Calculations on rhombohedral Zn₅Sn (R32, #155) with DFT-PBE yield a volume of 19 Å³ per atom.
With DFT-PBE, we obtain for orthorhombic Ho₃Co₆In₅ (Immm, #71) a ΔEf of -0.2 eV/atom.
Calculations on hexagonal MoN (P6₃/mmc, #194) (+1.6% [0001] uniaxial strain, lateral dimensions fixed) with DFT-PBEsol yield a nearest-neighbor distance averaged over all atoms of 2.160 Å, a minimum first-shell distance around Mo of 2.143 Å and a longest Mo–neighbour distance in the first coordination sphere of 2.211 Å.
With DFT (r2SCAN), we obtain for ReGa2 (P63/mmc) a D_calc of 11.26 g/cm^3, a nearest-neighbor distance averaged over all atoms of 2.494 Å, a unit-cell parameter a of 3.506 Å, a unit cell dimension c of 9.025 Å and a ⟨dNN⟩ (Ga site, 3-fold coordination) of 2.465 Å.
With DFT (LDA), we obtain for orthorhombic Au₂SO₄ (Fddd, #70) a CBM effective mass of 0.83 m₀.
Calculations on rhombohedral MgS₂ (R-3m, #166) (starting from the R-3m structure) with revPBE+D4 (remark: without LO-TO splitting) yield a top zone-centre optical mode of 523 cm⁻¹.
With GFN1-xTB (tight binding), we obtain for trigonal SnSi₄C₃Ge₂ (P3m1, #156) (under an applied pressure of 10 GPa) a DOS within ~0.2 eV of EF of 0.122 states/eV per atom.
Calculations on rhombohedral GeCSi₆ (R3, #146) with GFN1-xTB (tight binding) yield a volume of 18 Å³ per atom.